Simulation summary

According to r2SCAN + transition-state theory with r2SCAN vibrations, the Ta adatom on Si/Ta-terminated CuAl2-type Ta2Si(101) (ideal cut, lowest-energy termination) (remark: this method missed its lab check on pure metals' adatoms; its lowest form is Ta on Si's site plus Si adatom; a lower path may exist; this ideal face wouldn't be stable in equilibrium) has a log10 of the defect diffusion coefficient in cm²/s at 300 °C perpendicular to [-1-11] of -25.4, a lg(δD) for surface mass transport, δD in cm³/s, T = 100 °C, across [-1-11], stoichiometric crystal of -52.1, a lg(δD) for surface mass transport, δD in cm³/s, T = 300 °C, across [-1-11], stoichiometric crystal of -37.7 and a lg(δD) for surface mass transport, δD in cm³/s, T = 400 °C, across [-1-11], stoichiometric crystal of -33.7.

According to r2SCAN+rVV10, HfCl4 adsorbed on a full inhibitor layer of acetic acid (bound by AcOH → C2H3O2* + H*; 3.2 per nm²) on bare TiSi2(001) in the C54 phase (1.57 nm² of surface per supercell) (remark: not checked against measurements; the slab has a lower form) has an E_ads of the molecule (negative = bound) of -1.64 eV.

At the r2SCAN level, an O atom (bonded to 1 In and 2 Ga; 2.83 Å from the defect) at an O vacancy holding one H (charge +1; as H on metal; the missing O was bonded to 3 In and 1 Ga; nearest metals In at 2.1 Å, Ga at 2.1 Å, In at 2.4 Å, In at 2.6 Å and In at 3.3 Å) in amorphous In-Ga oxide (In:Ga = 2:1) (remark: not checked against measurements; a learned potential made the glass; without the cell's charged background, about 0.2 eV higher per unit of positive charge; with the core hole its sign may differ) shows an initial-state ΔBE(O 1s) vs. the O mean in the defect-free film of 0.81 eV and a ΔEB(O 1s, initial state) with respect to the same site in the defect-free cell of 0.26 eV.

According to PBE0-D3(BJ)//ωB97X-D3(BJ), the gas-phase dissociative electron attachment e⁻ + Te(NMe2) → Te⁻ + NMe2 (remark: not checked against measurements) has a thermodynamic threshold energy at 0 K of -0.03 eV.

According to ωB97X-D3(BJ), gaseous TiMeCl2⁻ (triplet, anion of: dichloro(methyl)titanium) has a ZPE correction of 0.964 eV, a harmonic wavenumber of the lowest-frequency vibration of 81 cm-1 and a highest vibrational frequency in the harmonic approximation of 3062 cm-1.

At the r2SCAN-D4//ωB97X-D3(BJ) level, the gas-phase dissociation Nb(NtBu)(OH)2 → Nb(NtBu)(OH) + OH (remark: not checked against measurements; a ground state's spin is unsure) shows a dissociation energy at 0 K of 5.28 eV.

At the detailed balance with unit sticking on optB88-vdW//rev-vdW-DF2 level, Ni(acac)2 adsorbed on Al/Ni-terminated NiAl(110) (acac: acetylacetonate) (remark: the same calculation in rev-vdW-DF2 missed its lab check on binding energies) shows a log10 k_des (s⁻¹) at 200 °C of -3.6, a log10 k_des (s⁻¹) at 300 °C of 0.1 and a log10 k_des (s⁻¹) at 400 °C of 2.6.

According to r2SCAN+rVV10, trichloro(cyclopentadienyl)hafnium adsorbed on Si(100)-2×1:H, with a single H on every dimer atom (1.18 nm² of surface per supercell) has a change in the cell's dipole moment on adsorption (positive if its positive end points outward) of 0.09 e Å, a zero-point energy (ZPE) contribution to the adsorption energy of 0.01 eV and an adsorption entropy ΔS_ads at 250 °C and 1 bar, harmonic approximation of -184 J/(mol K).

According to PBEsol on HSE06 geometries, the P(i) defect in zinc-blende InP (charge 0, spin 1/2, about Cs symmetry, nucleus: P with 4 In at 2.55 to 2.58 Å, 3.4 Å from the atom with the most spin, mean of 2 alike) has a site spin magnetisation (Voronoi-cell integration) of 0.024 electrons.

At the PBE0-D3(BJ)//ωB97X-D3(BJ) level, electron-impact ion-pair formation from gas-phase BHI2 giving BHI⁺ and I⁻ (remark: not checked against measurements) shows a thermodynamic threshold energy at 0 K of 8.00 eV.

According to optB88-vdW//rev-vdW-DF2, Mo(OH)Cl2_ads → MoCl2_ads + OH_ads on Mo2N(001) (β phase, Mo/N surface termination) (remark: this method puts whole depositions too far uphill) has a surface reaction energy ΔE, each adsorbate in its own cell of 0.22 eV.

At the r2SCAN level, yttrium- and silicon-doped Pca2_1 HfO2 with the two dopants on 12.5% and 6.25% of the cation sites respectively and 3.12% of the O sites vacant for charge compensation (zero stress, one Hf26Y4Si2O62 SQS supercell, coherent switching, oxygen moving across the cation planes, Pbcm pathway) (remark: the same calculation in r2SCAN+rVV10 missed its lab check; the polar phase is strongly distorted; real films switch at far lower fields) shows a forward-switching intrinsic Ec, from the steepest gradient of the energy–polarization path of 19.4 MV/cm and an intrinsic coercive field from max. dE/dP along the path, backward switching of 31.3 MV/cm.